Computed values

crystal & space group & system & functional & ΔE$_f$ [eV] \\
\hline
ordered In$_{0.5}$Ga$_{0.5}$Se & P4/mmm & neutral vacancy on the selenium sublattice (V$_{\mathrm{Se}}$) (next to 2 Ga and 4 In), 32-atom host supercell, chemical potentials taken from the elemental phases & PBEsol & 1.20 \\
Ga$_3$PO$_7$ & R3m & neutral interstitial lithium (Li$_{\mathrm{i}}$), 33-atom host supercell, chemical potentials taken from the elemental phases & LDA & 0.32 \\
Hg$_3$Zn$_3$Se$_5$Te & P3m1 & neutral mercury interstitial (Hg$_{\mathrm{i}}$), 36-atom host supercell, chemical potentials taken from the elemental phases & PBEsol & 0.95 \\
ordered Ta$_{1.5}$Nb$_{0.5}$O$_5$ & Amm2 & neutral niobium interstitial (Nb$_{\mathrm{i}}$), 28-atom host supercell, chemical potentials taken from the elemental phases & PBEsol & 2.65 \\